Calculated properties

HSE06 ΔSCF on r2SCAN geometries run on wurtzite AlN, zirconium substitutional on aluminum (ZrAl), charge +1, atom: N with 4 Al at 1.91 to 1.96 Å and 1 Zr at 2.91 Å, 2.9 Å from the defect (remark: such values missed their lab check) finished: core-level N 1s binding-energy shift (relative to the perfect crystal) = 0.81 eV
r2SCAN+rVV10 run on amorphous SiCN:H with a hydrogen content of 39 at.% (simulation cell Si36N22C28H54), reaction Si-C + CH3OH → Si-OCH3 + H-C of one molecule with one Si-C bond, at one 1.89 Å bond picked for a low product, with the attacked Si bonded to 1 H, 1 N and 2 C, and the leaving C to 1 H and 3 Si at angles of 90°, 110° and 146° to the bond, in the product (remark: the glass is a bond-switching model) finished: Bader charge of the attacked Si = 2.95 e, Bader charge of the leaving C = -1.42 e, Bader charge of the molecule's O = -1.38 e, Bader charge of the transferred H = 0.01 e
HISS run on hexagonal GaN, gallium monovacancy (VGa), total magnetic moment 1 μB for q = -2 and 0 μB for q = -3 finished: mass-weighted displacement ΔQ between the charge states (-2/-3) = 1.69 amu^½ Å, largest displacement of an atom between the charge states (-2/-3) = 0.11 Å
DD-r2SCAN run on monoclinic HfO2 (P21/c), vanadium substitutional on hafnium, total magnetic moment 2 μB for q = -1 and 3 μB for q = -2 (remark: the host also self-traps holes; such values missed their lab check) finished: emission width at 0 K (hole capture at charge -2) = 0.54 eV
r2SCAN+rVV10 run on shorted FeCAP made of (001)-oriented Pca21 HfO2 and Pd(111) electrodes, 8 cation planes thick, fcc Pd strained to fit the film, abrupt single-domain model, polarization counted from cubic fluorite, planes counted from the interface that the polarization points away from (remark: not checked against measurements; the electrode is strained by up to 5.3%; an electrode reconstructed) finished: density of states at the Fermi level in cation plane 1 = 0.058 per eV per cation, density of states at the Fermi level in cation plane 2 = 0.0032 per eV per cation, density of states at the Fermi level in cation plane 3 = 0.00023 per eV per cation, density of states at the Fermi level in cation plane 4 = 2e-05 per eV per cation, density of states at the Fermi level in cation plane 5 = 3.8e-05 per eV per cation, density of states at the Fermi level in cation plane 6 = 0.00049 per eV per cation
RPBE//rev-vdW-DF2 run on the reaction cod* → cyclo[CH2CH2CHCHCH2CHCHCH]* + H* on Rh(111), cod: 1,5-cyclooctadiene finished: activation barrier from the adsorbed reactant = 0.35 eV, energy of the transition state relative to the gas-phase reactant = 0.41 eV
r2SCAN+rVV10 run on a shorted capacitor of wurtzite Al0.67Sc0.33N (0001) between Al(111) electrodes, 8 cation planes thick, ordered alloy with zigzag chains of the rarer cation, fcc Al strained to fit the film, abrupt single-domain model, with 1 N added for each outermost cation at its top interface, polarized toward the top interface (remark: not checked against measurements) finished: mean out-of-plane polar cation-anion offset in the bulk = 0.50 Å
HSE06 ΔSCF on r2SCAN geometries run on baddeleyite (ZrO2), beryllium substitutional on zirconium (BeZr), charge -2, atom: O with 1 Be at 1.53 Å and 2 Zr at 2.07 to 2.13 Å, 1.5 Å from the defect (remark: such values missed their lab check) finished: core-level O 1s binding-energy shift (relative to the same site in the perfect crystal) = -0.19 eV, core-level O 1s binding-energy shift (relative to the mean over O's sites in the perfect crystal) = -0.44 eV
rev-vdW-DF2//r2SCAN+rVV10 run on a-Al2O3 with a surface OH coverage of 7.2 per nm², MoO2Cl2 adsorbed on a full inhibitor layer of butyl(dimethylamino)dimethylsilane (bound by SiMe2(nBu)(NMe2) + H* → SiC6H15* + C2H7N; 2.7 per nm²), 1.11 nm² supercell (remark: not checked against measurements; one patch of a glass that a learned potential made; the slab has a lower form) finished: molecular adsorption energy (negative if bound) = -0.37 eV
r2SCAN+rVV10 run on unsupported 16-cation-layer (110) slab cleaved from ferroelectric o-Hf0.5Zr0.5O2 (Pca21), adsorbate-free, polar along c, Hf and Zr ordered in alternate layers (remark: not checked against measurements) finished: effective coordination number in cation layer 1 (counted from the surface, mean of both faces) = 5.3, effective coordination number in cation layer 2 (counted from the surface, mean of both faces) = 6.6, effective coordination number in cation layer 3 (counted from the surface, mean of both faces) = 6.9, effective coordination number in cation layer 4 (counted from the surface, mean of both faces) = 6.8, effective coordination number in cation layer 5 (counted from the surface, mean of both faces) = 6.8, effective coordination number in cation layer 6 (counted from the surface, mean of both faces) = 6.8
r2SCAN-D4/SMD//B3LYP-D4 run on aqueous oxidation of the Si-H bond of Si(OSiH3)2(SiH3)-H (a cluster model of silicon's native oxide) by HO2⁻, explicit solvation by 3 extra waters, 1 molar etchant, oxidation in more than one elementary step (remark: this method missed its lab check; no saddle was found, so a constrained structure stands in for it; in ωB97M-V/SMD it lies below a neighboring minimum, so is no barrier from that side) finished: Gibbs energy of the first transition state relative to the separated reactants (Si-O forms, 25 °C) = 19.7 kJ/mol
r2SCAN+rVV10 run on rearranged form of amorphous InGaZnO4 with OH, after adsorbing 1.7 HCl per nm², removal of one surface atom as ZnCl2(g), 1.16 nm² cell (remark: not checked against measurements; a rebuilt layer, which a real surface needn't reach; an upper bound; one patch of a glass that a learned potential made) finished: removal energy (at the easiest site found, with any ligands taken from the surface) = 4.28 eV
r2SCAN-D4//ωB97X-D3(BJ) run on dissociative electron attachment to gas-phase PbH2 yielding H⁻ and PbH (remark: not checked against measurements) finished: thermochemical threshold energy at 0 K = 1.44 eV
r2SCAN meta-GGA run on P42/nmc tetragonal ZrO2, Lu on 18.8% of cation sites, compensating O vacancies on 4.69% of O sites, fully relaxed Zr26Lu6O61 supercell, one special quasi-random structure (remark: the same calculation in r2SCAN+rVV10 missed its lab check; the tetragonal cell is distorted, and is tetragonal only on average; nearer to cubic than to tetragonal) finished: mean static permittivity (at fixed strain) = 32.8, lowest principal static permittivity (at fixed strain) = 27.4, middle principal static permittivity (at fixed strain) = 32.6, highest principal static permittivity (at fixed strain) = 38.5
r2SCAN+rVV10 run on Ru_4 cluster on α-cristobalite SiO2(101) (4.9 NH2/nm²), lowest-energy non-flat-lying structure (remark: may include a change of the surface itself; the surface is metastable, as it has a lower form) finished: shortest Ru-Ru distance within the cluster = 2.24 Å, shortest distance to a surface N atom = 2.17 Å, net Bader charge on the cluster = -0.13 e, net Hirshfeld spin moment on the cluster = 2.0 μB, adhesion energy against the free cluster frozen in this shape (positive if bound) = 2.52 eV
r2SCAN meta-GGA run on Mo2C (Pbcn), bound H–vacancy pair, with the vacancy on the C site,, hydrogen with 6 Mo in its first coordination shell finished: vibrational energy ħω of H in the fixed host (lowest of three modes) = 96 meV, vibrational energy ħω of H in the fixed host (middle of three modes) = 114 meV, vibrational energy ħω of H in the fixed host (highest of three modes) = 119 meV
r2SCAN+rVV10//rev-vdW-DF2 run on the reaction SiH2Cl* → SiH2* + Cl* on Mo(110) (remark: not checked against measurements) finished: reaction energy (each species adsorbed separately) = -1.05 eV
rev-vdW-DF2 run on Si2H6 on clean Ir(111), coverage 0.98 per nm², reacted: split into Si2H2 (on Ir) and 4 × H (on Ir), 4 Si-H bonds opened finished: shortest bond from adsorbate Si to surface Ir = 2.28 Å
transition-state theory with Eckart tunneling on ωB97M-V//ωB97X-D3(BJ) run on protolytic elimination of H2 from SiH2I2 + N2H4 to form SiHI2NHNH2 in the gas phase (remark: this method missed its lab check on rates) finished: log10 of the reaction probability per collision (100 °C, high-pressure limit) = -22.4, log10 of the reaction probability per collision (200 °C, high-pressure limit) = -18.9, log10 of the reaction probability per collision (300 °C, high-pressure limit) = -16.6, log10 of the reaction probability per collision (400 °C, high-pressure limit) = -14.9
HSE06 ΔSCF on r2SCAN+rVV10 geometries run on hydroxylated (0001) surface of wurtzite ZnO with 5.6 bridging OH groups per nm², surface O atom (bonded to H and Zn, and to Ga of the adsorbate; 0.5 Å above the adsorbate-free surface's top heavy atom) beside the adsorbed product of the step O-GaEt2* + H2O → O-GaEt(OH)* + C2H6 (earlier: GaEt3 binds at O-H and loses Et as C2H6), areal coverage of 0.92 per square nanometer (remark: its lab check passed, but had no case like this; the slab has an unscreened polarization field; the slab's own field lowers the top's lines by roughly 0.2 eV against the substrate's; the product may have lower forms) finished: core-level O 1s binding energy (from the vacuum level of the adsorbate-free surface, calibrated to one measured line) = 534.79 eV, core-level O 1s binding-energy shift (relative to the substrate's own line) = 1.67 eV
DFT (PBEsol) run on W (Im-3m), W-site Ir impurity at the edge dislocation (b = 1/2⟨111⟩), slip vector 1/2⟨111⟩ on (110), line sense along ⟨112⟩, one defect per 7.7 Å of dislocation length (remark: the same calculation in r2SCAN missed its lab check) finished: binding energy to the dislocation (positive if they attract) = 1.48 eV
HISS + one-dimensional multiphonon theory with HSE06 coupling run on diamond cubic Si, vacancy–indium complex (VSi–InSi), total magnetic moment 2 μB for q = -1 and 1 μB for q = -2 (remark: it has rearranged away from the named sites; the spin is unsure; such values missed their lab check badly, and real capture can be far faster) finished: direct multiphonon capture cross-section at 300 K (electron capture at charge -1) = 1.1e-16 cm²
HSE06 on r2SCAN geometries (VASP) run on InP (F-43m), Sb replacing In at the coherent twin interface with (111) twin plane, rotational twin, charge state 0 (remark: not checked against measurements) finished: segregation energy (on the site nearest the fault plane, negative if bound) = -0.027 eV, segregation energy (on the lowest site near the fault, negative if bound) = -0.070 eV
CCSD(T)//ωB97X-D3(BJ) run on reaction C3F3(g) + e⁻ → CFCCF⁻(g) + F(g), parent molecule: trifluoropropargyl radical (remark: not checked against measurements) finished: thermochemical threshold energy at 0 K = 2.91 eV